First-principles data

- bare W(110), reaction Hf(OtBu)4 → C16H35HfO4* + H* (by C-H scission; Hf(OtBu)4 = tetrakis(tert-butoxo)hafnium) at a full inhibitor layer of butanethiol (bound by BuSH → C4H9S* + ½ H2; 6.1 per nm²), 1.48 nm² cell, gas at 10 Pa: transition-state theory on r2SCAN+rVV10 (remark: not checked against measurements; from a constrained structure, not a true saddle; with estimated vibrations) activation energy for reaction out of the adsorbed state from the Arrhenius equation at 250 °C 6.09 eV, log10(ν / s⁻¹) of the reaction out of the adsorbed state at 250 °C 9.7, log10[k(250 °C)/s⁻¹] for the adsorbed precursor state reacting -49.0, log10 γ (γ = reaction probability per collision) at 250 °C -65.0
- bare Cu(111), reaction [C4H7O2]* + HfCp(NMe2)3 → NMe2* + [C4H7O2]Hf(C5H5)(NMe2)2* (HfCp(NMe2)3 = (cyclopentadienyl)tris(dimethylamido)hafnium) at a full inhibitor layer of butanoic acid (bound by nPrCOOH → C4H7O2* + ½ H2; 6.1 per nm²), less one molecule per cell,, 1.48 nm² cell, gas at 10 Pa: transition-state theory on r2SCAN+rVV10 (remark: not checked against measurements; a structure isn't fully relaxed; a surface atom is drawn up, over an unknown barrier; from a constrained structure, not a true saddle; the final products' energy is unknown; with estimated vibrations) log10 of the site-normalised net rate (s⁻¹) at 150 °C, parallel reactions not considered -39.6, log10 of the site-normalised net rate (s⁻¹) at 250 °C, parallel reactions not considered -32.5, log10 of the site-normalised net rate (s⁻¹) at 350 °C, parallel reactions not considered -27.7
- (110)-oriented silicon terminated with one hydrogen per topmost surface atom, reaction Si-H* + MoCl5 → Si-Cl* + MoHCl4, 1.25 nm² of surface per supercell: optB88-vdW//r2SCAN+rVV10 (remark: r2SCAN+rVV10 missed its lab check on barriers) barrier height measured from the adsorbed state 0.91 eV, transition-state energy relative to the separated reactants 0.27 eV
- dried amorphous SiO2, with strained, exposed Si and 1.4 free OH per nm², tricarbonyl(trimethylenemethane)ruthenium adsorbed on a full inhibitor layer of butanethiol (bound by BuSH → C4H9S* + H*; 0.7 per nm²), 1.45 nm² cell: r2SCAN+rVV10 (remark: one patch of a glass that a learned potential made; the slab has a lower form) nearest-neighbor distance from the molecule's O to inhibitor H 2.18 Å, elevation of the precursor's Ru above the highest non-hydrogen atom of the undisturbed layer 1.4 Å, Bader net charge of the adsorbate -0.01 e
- clean Ta(110), reaction Ru(EtCp)2 → C14H17Ru* + H* (by C-H scission; Ru(EtCp)2 = bis(ethylcyclopentadienyl)ruthenium), 1.23 nm² of surface per supercell: optB88-vdW//r2SCAN+rVV10 (remark: not checked against measurements) reaction energy to the adsorbed products, relative to the separated reactants -3.93 eV
- bare Ru(0001), TiI4 adsorbed on a full inhibitor layer of butanethiol (bound by BuSH → C4H9S* + ½ H2; 5.7 per nm²), 1.57 nm² cell, gas at 10 Pa: transition-state theory on optB88-vdW//r2SCAN+rVV10 (remark: not checked against measurements; with estimated vibrations) log10 θ_eq of the intact molecule at 400 °C, neglecting reactions -7.8
- a-MoO3 with 4.1 OH/nm² (Mo native oxide model), MoCl5 adsorbed on a full inhibitor layer of bis(dimethylamino)dimethylsilane (bound by SiMe2(NMe2)2 + H* → SiC4H12N* + C2H7N; 2.0 per nm²), less one molecule per cell,, 1.46 nm² of surface per supercell: rev-vdW-DF2//r2SCAN+rVV10 (remark: not checked against measurements; it binds more strongly between the inhibitors; one patch of a glass that a learned potential made) molecular ΔE_ads (negative for binding) -1.24 eV
- clean TiN(100) surface, reaction [C2H2N3]* + Mo(CO)6 → [C2H2N3]Mo(CO)5* + CO at a full inhibitor layer of 1,2,4-triazole (bound by triazole → C2H2N3* + ½ H2; 5.6 per nm²), less one molecule per cell,, lateral cell area 1.78 nm², under 10 Pa of gas: transition-state theory on optB88-vdW//r2SCAN+rVV10 (remark: not checked against measurements; from a constrained structure, not a true saddle; with estimated vibrations) log10 of the site-normalised net rate (s⁻¹) at 150 °C, parallel reactions not considered -8.2, log10 of the site-normalised net rate (s⁻¹) at 250 °C, parallel reactions not considered -7.0, log10 of the site-normalised net rate (s⁻¹) at 350 °C, parallel reactions not considered -6.2
- hydroxylated hexagonal La2O3(0001) (10.0 OH/nm²), reaction Ru(dmbd)(CO)3 → Ru(dmbd)(CO)2* + CO (Ru(dmbd)(CO)3 = tricarbonyl(2,3-dimethylbutadiene)ruthenium), lateral cell area 1.20 nm², under 10 Pa of gas: transition-state theory on r2SCAN+rVV10 (remark: this method missed its lab check on sticking probabilities; a lower path may exist; the slab has a lower form; the surface has many forms, and lower ones may exist) activation energy for reaction out of the adsorbed state from the Arrhenius equation at 250 °C 1.39 eV, log10(ν / s⁻¹) of the reaction out of the adsorbed state at 250 °C 12.5, log10[k(250 °C)/s⁻¹] for the adsorbed precursor state reacting -0.9, log10 k_r (reverse reaction, k_r in s⁻¹) at 250 °C 4.5, log10 γ (γ = reaction probability per collision) at 250 °C -11.8
- amorphous HfO2 with no terminating surface groups, reaction [C6H6N]* + MoO2Cl2 → Cl* + [C6H6N]MoO2Cl at a full inhibitor layer of aniline (bound by aniline → C6H6N* + H*; 1.7 per nm²), lateral cell area 1.19 nm², under 10 Pa of gas: transition-state theory on r2SCAN+rVV10 (remark: not checked against measurements; from a constrained structure, not a true saddle; one patch of a glass that a learned potential made; the true top may be higher; with estimated vibrations) log10(ν / s⁻¹) of the reaction out of the adsorbed state at 400 °C 13.2
- a-Si3N4 with 4.3 NH2/nm² and 4.3 NH/nm², HfCl4 adsorbed on a full inhibitor layer of octylphosphonic acid (bound by OctPO3H2 + NH2* → PC8H18O3* + NH3; 4.3 per nm²), lateral cell area 1.16 nm², under 10 Pa of gas: transition-state theory on HSE06-D3(BJ)//r2SCAN+rVV10 (remark: not checked against measurements; one patch of a glass that a learned potential made; the slab has a lower form; with estimated vibrations) log10 θ_eq of the intact molecule at 250 °C, neglecting reactions -8.8
- amorphous Al2O3 surface bearing 7.2 OH groups per nm², MoO2Cl2 adsorbed on a full inhibitor layer of octylphosphonic acid (bound by OctPO3H2 → OctPO3H2*; 4.5 per nm²), lateral cell area 1.11 nm², under 10 Pa of gas: transition-state theory on rev-vdW-DF2//r2SCAN+rVV10 (remark: not checked against measurements; one patch of a glass that a learned potential made; the reference layer relaxed to a lower form; the slab has a lower form; with estimated vibrations) log10 θ_eq of the intact molecule at 400 °C, neglecting reactions -10.8
- clean Pt(111), reaction [C4H9O3P]H* + Hf(NMe2)4 → [C4H9O3P]Hf(NMe2)3* + HNMe2 (Hf(NMe2)4 = tetrakis(dimethylamido)hafnium) at a full inhibitor layer of butylphosphonic acid (bound by BuPO3H2 → PC4H10O3* + ½ H2; 4.8 per nm²), less one molecule per cell,, lateral cell area 1.67 nm², under 10 Pa of gas: transition-state theory on optB88-vdW//r2SCAN+rVV10 (remark: not checked against measurements; an upper limit; the reference layer relaxed to a lower form; with estimated vibrations) E_A (Arrhenius) for volatile product desorption at 250 °C 1.24 eV, decadic logarithm of the rate constant for release of the gaseous product from the surface in s⁻¹ at 250 °C 5.6, log10 γ (γ = reaction probability per collision) at 250 °C 0.0
- 2×1-reconstructed Ge(100) with both atoms of each dimer terminated by one H apiece, reaction Ge-H* + MoO2Cl2 → Ge-Cl* + MoHO2Cl, 1.28 nm² of surface per supercell: rev-vdW-DF2//r2SCAN+rVV10 (remark: r2SCAN+rVV10 missed its lab check on barriers) barrier height measured from the adsorbed state 0.76 eV, transition-state energy relative to the separated reactants 0.38 eV
- clean Mo(110), reaction C8H20NSi* → CH2* + C7H18NSi* at a full inhibitor layer of butyl(dimethylamino)dimethylsilane (bound by SiMe2(nBu)(NMe2) → SiC8H20N* + ½ H2; 2.0 per nm²), 1.54 nm² of surface per supercell: optB88-vdW//r2SCAN+rVV10 (remark: r2SCAN+rVV10 missed its lab check on layers' densities and losses; an unconfirmed saddle) activation energy E_a 0.36 eV
- rutile SnO2(110), hydroxylated (terminal OH: 4.7 nm⁻², bridging OH: 4.7 nm⁻²), reaction O-H* + Ru(tmm)(CO)3 → O-Ru(CO)3(tmm·H)* (Ru(tmm)(CO)3 = tricarbonyl(trimethylenemethane)ruthenium), lateral cell area 1.29 nm², under 10 Pa of gas: transition-state theory on r2SCAN+rVV10 (remark: this method missed its lab check on sticking probabilities; a lower path may exist; other bonds change too; sensitive to the slab's thickness; the product can fall back, so it assumes a further step that takes 1 s) log10 of the site-normalised net rate (s⁻¹) at 150 °C, parallel reactions not considered -10.9, log10 of the site-normalised net rate (s⁻¹) at 250 °C, parallel reactions not considered -11.4, log10 of the site-normalised net rate (s⁻¹) at 350 °C, parallel reactions not considered -11.8, log10 of the site-normalised net rate (s⁻¹) at 450 °C, parallel reactions not considered -12.1
- (2×1)-reconstructed Si(100), half OH- and half H-terminated with one of each per dimer and every OH on the same side of the row, versus a-SiO2 with 4.1 OH nm⁻², initial uptake of bis(cyclopentadienyl)ruthenium with no inhibitor, P_prec = 10 Pa: transition-state theory on rev-vdW-DF2//r2SCAN+rVV10 (no better than guessing on published processes) (remark: this method missed its lab check on sticking probabilities; first steps on ideal surfaces, not a film's selectivity; one patch of a glass that a learned potential made; the slab has a lower form; this approach missed its lab check on selectivity; uptake on hydroxylated Si may be too high) decadic logarithm of the precursor uptake rate on hydroxylated Si divided by that on SiO2 at 150 °C -2.2, decadic logarithm of the precursor uptake rate on hydroxylated Si divided by that on SiO2 at 250 °C -2.3, decadic logarithm of the precursor uptake rate on hydroxylated Si divided by that on SiO2 at 350 °C -2.6
- amorphous WO3 with an OH density of 4.1 nm⁻², as a model of native W oxide, dicarbonyl(methylcyclopentadienyl)(nitrosyl)molybdenum adsorbed, 1.46 nm² of surface per supercell: r2SCAN+rVV10 (remark: one patch of a glass that a learned potential made) change in the surface-normal dipole moment per cell on adsorption, positive if its positive end is on the vacuum side 0.40 e Å, zero-point correction to the adsorption energy, ΔE_ZPE 0.03 eV, entropy of adsorption in the harmonic approximation at 250 °C and 1 bar -192 J/(mol K)
- amorphous-like RuO2 layer on Ru(0001) with 3.8 surface OH per nm² (modelling Ru's native oxide), reaction AlMe2(OiPr) → AlMe(OiPr)* + Me* (AlMe2(OiPr) = isopropoxodimethylaluminium), 1.57 nm² of surface per supercell: RPBE//r2SCAN+rVV10 (remark: r2SCAN+rVV10 missed its lab check on barriers; a higher saddle may lie on the way; a lower, reacted state exists; a structure isn't fully relaxed; its electronic state is in doubt; one patch of a glass that a learned potential made; the adsorbed molecule has a nearly broken bond; the reference surface relaxed to a lower form) barrier height measured from the adsorbed state 0.09 eV